First-principles data

1. bare TiN(100), inhibitor layer of pinacolborane (bound by HBpin → HBpin*), 1.78 nm² cell, 0.6 molecules per nm²: r2SCAN+rVV10 (remark: its electronic state is in doubt) mean length of the B-N bonds to the surface 1.54 Å, mean length of the O-Ti bonds to the surface 2.16 Å, mean Bader charge of a molecule's largest adsorbed fragment -0.05 e, change in the cell's dipole moment from the uninhibited surface (positive if its positive end points outward) 0.19 e Å
2. amorphous WO3 with 4.1 OH per nm² (a model of tungsten's native oxide), reaction O-H* + HfCl4 → O-HfCl3* + HCl at a full inhibitor layer of butylphosphonic acid (bound by BuPO3H2 + OH* → PC4H10O3* + H2O; 1.4 per nm²), 1.46 nm² cell: ωB97M-V//r2SCAN+rVV10 (remark: not checked against measurements; one patch of a glass that a learned potential made) transition-state energy (relative to the separated reactants) -0.45 eV, activation barrier (from the adsorbed state) 0.79 eV, shift of the transition-state energy by the inhibitor (inhibited less uninhibited surface, each at its best site) 0.26 eV, reaction energy (from the separated reactants to the adsorbed products) -1.33 eV, reaction energy (from the separated reactants to the separated products) -0.99 eV
3. clean copper (111) surface, reaction HfCp(NMe2)3 → Hf(C5H5)(NMe2)2* + NMe2* (HfCp(NMe2)3 = (cyclopentadienyl)tris(dimethylamido)hafnium) at a full inhibitor layer of thiophene (bound by thiophene → C4H3S* + ½ H2; 4.7 per nm²), surface cell area 1.48 nm², p = 10 Pa: transition-state theory on optB88-vdW//r2SCAN+rVV10 (remark: not checked against measurements; from a constrained structure, not a true saddle; the inhibitors move aside, over an unknown barrier; with estimated vibrations) log10 of the rate constant of the reaction from the adsorbed state in s⁻¹ (250 °C) -24.5
4. clean ruthenium (0001) surface, tricarbonyl(trimethylenemethane)ruthenium adsorbed on a full inhibitor layer of pinacolborane (bound by HBpin → BC6H12O2* + ½ H2; 2.5 per nm²), lateral cell area: 1.57 nm²: r2SCAN+rVV10 shortest distance from the molecule's C to an inhibitor's H 2.57 Å, height of the precursor's Ru above the undisturbed layer's top heavy atom 2.5 Å, net Bader charge of the adsorbed molecule -0.02 e
5. clean platinum (111) surface, MoCl5 adsorbed on a full inhibitor layer of butanal (bound by butanal → C4H7O* + ½ H2; 5.4 per nm²), lateral cell area: 1.67 nm²: optB88-vdW//r2SCAN+rVV10 (remark: not checked against measurements; the adsorbed precursor is ionized, so this holds only at about one per cell; the reference layer relaxed to a lower form) molecular adsorption energy (negative if bound) -1.02 eV
6. dehydrated surface of amorphous SiO2 bearing strained, exposed Si centers and 1.4 free OH groups per square nanometer, bis(cyclopentadienyl)ruthenium adsorbed, lateral cell area: 1.45 nm²: transition-state theory on rev-vdW-DF2//r2SCAN+rVV10 (remark: not checked against measurements; one patch of a glass that a learned potential made; the slab has a lower form) Arrhenius activation energy of molecular desorption (250 °C) 0.61 eV, log10 of the rate constant of molecular desorption in s⁻¹ (150 °C) 9.0, log10 of the rate constant of molecular desorption in s⁻¹ (250 °C) 10.4, log10 of the rate constant of molecular desorption in s⁻¹ (350 °C) 11.4, log10 of the rate constant of molecular desorption in s⁻¹ (450 °C) 12.0
7. amorphous Si3N4 with 4.3 NH2 and 4.3 NH per nm², carrying the product of N-H* + MoO2(acac)2 → N-MoO2(acac)* + Hacac, reaction MoO2(acac)* + H2 → MoHO2* + Hacac, 2.33 nm² cell, gas at 10 Pa: transition-state theory on r2SCAN+rVV10 (remark: not checked against measurements; its edge-sharing tetrahedra may be unusually reactive; one patch of a glass that a learned potential made; the precursor's own reaction is doubtful; the reference surface relaxed to a lower form; the slab has a lower form) log10 of the net rate per site in s⁻¹, ignoring competing reactions (150 °C) -13.5, log10 of the net rate per site in s⁻¹, ignoring competing reactions (250 °C) -10.4, log10 of the net rate per site in s⁻¹, ignoring competing reactions (350 °C) -8.3, log10 of the net rate per site in s⁻¹, ignoring competing reactions (450 °C) -6.8
8. amorphous HfO2 with 6.7 F per nm², HfCl4 adsorbed on a full inhibitor layer of aniline (bound by aniline → aniline*; 3.3 per nm²), less one molecule per cell,, 1.19 nm² cell: transition-state theory on optB88-vdW//r2SCAN+rVV10 (remark: not checked against measurements; it binds more strongly between the inhibitors; one patch of a glass that a learned potential made; the slab has a lower form; with estimated vibrations) Arrhenius activation energy of molecular desorption (250 °C) 1.20 eV, log10 of the rate constant of molecular desorption in s⁻¹ (150 °C) 3.7, log10 of the rate constant of molecular desorption in s⁻¹ (250 °C) 6.4, log10 of the rate constant of molecular desorption in s⁻¹ (350 °C) 8.2